bare bixbyite Y2O3(111), recoil ejection of O from the surface, O recoil perpendicular to and away from the surface, site 1.36 Å below the outermost atom, 4 O–Y surface bonds, cell area 1.94 nm², 0 K by r2SCAN molecular dynamics (remark: not checked against measurements; from the kinematics of one elastic head-on hit from behind, so not a sputtering threshold) => minimum He ion energy needed to transfer the threshold recoil energy 16.7 eV, minimum Ne ion energy needed to transfer the threshold recoil energy 10.8 eV, minimum Ar ion energy needed to transfer the threshold recoil energy 13.1 eV, minimum Kr ion energy needed to transfer the threshold recoil energy 19.9 eV, minimum Xe ion energy needed to transfer the threshold recoil energy 27.6 eV, minimum electron kinetic energy needed to reach the recoil threshold 72.8 keV
Si(100)-(2×1):H surface (initially one H per dimer atom) with HCl added at a coverage of 5.1 nm⁻², recoil ejection of Cl from the surface, outermost Cl atom with 1 Cl-Si bond to the surface, recoil along the outward surface normal, 1.18 nm² cell, 0 K by r2SCAN molecular dynamics (remark: this method missed its lab check on differences between elements' cohesive energies; from the kinematics of one elastic head-on hit from behind, so not a sputtering threshold) => minimum He ion energy needed to transfer the threshold recoil energy 12.3 eV, minimum Ne ion energy needed to transfer the threshold recoil energy 4.85 eV, minimum Ar ion energy needed to transfer the threshold recoil energy 4.50 eV, minimum Kr ion energy needed to transfer the threshold recoil energy 5.37 eV, minimum Xe ion energy needed to transfer the threshold recoil energy 6.70 eV, minimum electron kinetic energy needed to reach the recoil threshold 68.0 keV
hydroxylated monoclinic HfO2(-111), with 2.3 terminal OH and 2.3 bridging OH per nm², then modified (OH replaced by F: 3.1 per nm²), recoil ejection of Hf from the surface, kick along the outward normal to the Hf atom, which has 6 Hf-O and 1 Hf-F bonds to the surface and lies 2.01 Å below the highest atom, 1.31 nm² cell at 0 K by r2SCAN molecular dynamics (remark: not checked against measurements; may be off, as the trajectory didn't conserve energy well; it passes close to another atom; from the kinematics of one elastic head-on hit from behind, so not a sputtering threshold) => minimum He ion energy needed to transfer the threshold recoil energy 276 eV, minimum Ne ion energy needed to transfer the threshold recoil energy 64.8 eV, minimum Ar ion energy needed to transfer the threshold recoil energy 39.6 eV, minimum Kr ion energy needed to transfer the threshold recoil energy 27.2 eV, minimum Xe ion energy needed to transfer the threshold recoil energy 24.2 eV, minimum electron kinetic energy needed to reach the recoil threshold 981 keV
reconstructed NH₂- and NH-terminated amorphous Si₃N₄ surface with 0.9 HCl/nm² added, recoil ejection of Cl from the surface, Cl atom 0.42 Å below the topmost atom, with 1 Cl-Si bond to the surface, recoil along the outward surface normal, 1.16 nm² cell, 0 K by r2SCAN molecular dynamics (remark: not checked against measurements; the fragment may still share charge with the slab where its flight was stopped; a learned potential made the glass; from the kinematics of one elastic head-on hit from behind, so not a sputtering threshold) => minimum He ion energy needed to transfer the threshold recoil energy 16.1 eV, minimum Ne ion energy needed to transfer the threshold recoil energy 6.35 eV, minimum Ar ion energy needed to transfer the threshold recoil energy 5.89 eV, minimum Kr ion energy needed to transfer the threshold recoil energy 7.03 eV, minimum Xe ion energy needed to transfer the threshold recoil energy 8.77 eV, minimum electron kinetic energy needed to reach the recoil threshold 87.4 keV
fluorinated α-Al₂O₃(0001) with 15.3 bridging F per nm², recoil ejection of O from the surface, θ = 25° from the outward normal, φ random over open azimuths, O with 4 O-Al surface bonds sitting 2.07 Å beneath the highest atom, 1.37 nm² cell, T = 0 K by r2SCAN molecular dynamics (remark: not checked against measurements; it probably has to squeeze past another atom; from the kinematics of one elastic head-on hit from behind, so not a sputtering threshold) => minimum He ion energy needed to transfer the threshold recoil energy 31.2 eV, minimum Ne ion energy needed to transfer the threshold recoil energy 20.2 eV, minimum Ar ion energy needed to transfer the threshold recoil energy 24.5 eV, minimum Kr ion energy needed to transfer the threshold recoil energy 37.1 eV, minimum Xe ion energy needed to transfer the threshold recoil energy 51.6 eV, minimum electron kinetic energy needed to reach the recoil threshold 129 keV
initially bare Pt(111), then modified (added Cl: 1.2 per nm²), recoil ejection of Cl from the surface, kick along the outward normal to the Cl atom, which has 3 Cl-Pt bonds to the surface and is outermost, 0.80 nm² cell at 0 K by r2SCAN molecular dynamics (remark: this method missed its lab check on differences between elements' cohesive energies; r2SCAN probably overstates the slab's magnetism; from the kinematics of one elastic head-on hit from behind, so not a sputtering threshold) => minimum He ion energy needed to transfer the threshold recoil energy 8.10 eV, minimum Ne ion energy needed to transfer the threshold recoil energy 3.19 eV, minimum Ar ion energy needed to transfer the threshold recoil energy 2.96 eV, minimum Kr ion energy needed to transfer the threshold recoil energy 3.53 eV, minimum Xe ion energy needed to transfer the threshold recoil energy 4.41 eV, minimum electron kinetic energy needed to reach the recoil threshold 45.7 keV
H-terminated Si₀.₅Ge₀.₅(100)-(2×1) (one H per dimer atom) after addition of 4.9 HCl per nm², recoil ejection of H from the surface, H atom 1.98 Å below the topmost atom, with 1 H-Ge bond to the surface, recoil along the outward surface normal, 1.22 nm² cell, 0 K by r2SCAN molecular dynamics (remark: not checked against measurements; from the kinematics of one elastic head-on hit from behind, so not a sputtering threshold) => minimum He ion energy needed to transfer the threshold recoil energy 5.22 eV, minimum Ne ion energy needed to transfer the threshold recoil energy 18.5 eV, minimum Ar ion energy needed to transfer the threshold recoil energy 34.9 eV, minimum Kr ion energy needed to transfer the threshold recoil energy 71.4 eV, minimum Xe ion energy needed to transfer the threshold recoil energy 111 eV, minimum electron kinetic energy needed to reach the recoil threshold 1.54 keV
bare amorphous InGaZnO₄, recoil ejection of Zn from the surface, Zn recoil perpendicular to and away from the surface, site 1.55 Å below the outermost atom, 3 Zn–O surface bonds, cell area 1.16 nm², 0 K by r2SCAN molecular dynamics (remark: not checked against measurements; a learned potential made the glass; from the kinematics of one elastic head-on hit from behind, so not a sputtering threshold) => minimum He ion energy needed to transfer the threshold recoil energy 51.9 eV, minimum Ne ion energy needed to transfer the threshold recoil energy 15.7 eV, minimum Ar ion energy needed to transfer the threshold recoil energy 12.0 eV, minimum Kr ion energy needed to transfer the threshold recoil energy 11.5 eV, minimum Xe ion energy needed to transfer the threshold recoil energy 12.7 eV, minimum electron kinetic energy needed to reach the recoil threshold 267 keV
bare Co(0001) slab, recoil ejection of Co from the surface, recoil at 50° to the outward surface normal, random open azimuth, outermost Co with 9 Co-Co bonds to the surface, 0.63 nm² periodic cell, 0 K by r2SCAN molecular dynamics (remark: this method missed its lab check on differences between elements' cohesive energies; it probably has to squeeze past another atom; a weaker kick sends it skimming sideways, and might free it in the end; from the kinematics of one elastic head-on hit from behind, so not a sputtering threshold) => minimum He ion energy needed to transfer the threshold recoil energy 34.8 eV, minimum Ne ion energy needed to transfer the threshold recoil energy 10.9 eV, minimum Ar ion energy needed to transfer the threshold recoil energy 8.61 eV, minimum Kr ion energy needed to transfer the threshold recoil energy 8.55 eV, minimum Xe ion energy needed to transfer the threshold recoil energy 9.69 eV, minimum electron kinetic energy needed to reach the recoil threshold 188 keV
initially bare Cu(110), then modified (added S: 5.6 per nm²), recoil ejection of S from the surface, kick along the outward normal to the S atom, which has 5 S-Cu bonds to the surface and is outermost, 0.72 nm² cell at 0 K by r2SCAN molecular dynamics (remark: this method missed its lab check on differences between elements' cohesive energies; from the kinematics of one elastic head-on hit from behind, so not a sputtering threshold) => minimum He ion energy needed to transfer the threshold recoil energy 13.2 eV, minimum Ne ion energy needed to transfer the threshold recoil energy 5.48 eV, minimum Ar ion energy needed to transfer the threshold recoil energy 5.26 eV, minimum Kr ion energy needed to transfer the threshold recoil energy 6.49 eV, minimum Xe ion energy needed to transfer the threshold recoil energy 8.24 eV, minimum electron kinetic energy needed to reach the recoil threshold 71.0 keV
Ge(111):H (1 H on each outermost Ge), recoil ejection of H from the surface, outermost H atom with 1 H-Ge bond to the surface, recoil along the outward surface normal, 1.25 nm² cell, 0 K by r2SCAN molecular dynamics (remark: this method missed its lab check on differences between elements' cohesive energies; from the kinematics of one elastic head-on hit from behind, so not a sputtering threshold) => minimum He ion energy needed to transfer the threshold recoil energy 4.93 eV, minimum Ne ion energy needed to transfer the threshold recoil energy 17.5 eV, minimum Ar ion energy needed to transfer the threshold recoil energy 33.0 eV, minimum Kr ion energy needed to transfer the threshold recoil energy 67.5 eV, minimum Xe ion energy needed to transfer the threshold recoil energy 105 eV, minimum electron kinetic energy needed to reach the recoil threshold 1.46 keV
clean Al(110) + 6.7 Br/nm², recoil ejection of Al from the surface, kick along the outward normal to Al, 7 Al-Al and 2 Al-Br bonds to the surface, 2.24 Å below the highest atom, 0.90 nm² cell at 0 K by r2SCAN molecular dynamics (remark: this method missed its lab check on differences between elements' cohesive energies; it passes close to another atom; from the kinematics of one elastic head-on hit from behind, so not a sputtering threshold) => minimum He ion energy needed to transfer the threshold recoil energy 20.7 eV, minimum Ne ion energy needed to transfer the threshold recoil energy 9.49 eV, minimum Ar ion energy needed to transfer the threshold recoil energy 9.65 eV, minimum Kr ion energy needed to transfer the threshold recoil energy 12.6 eV, minimum Xe ion energy needed to transfer the threshold recoil energy 16.4 eV, minimum electron kinetic energy needed to reach the recoil threshold 104 keV